First-principles data

Within HSE06, Pt2AsTe [P-6m2] is found to have a V/N of 19.7 A^3/atom.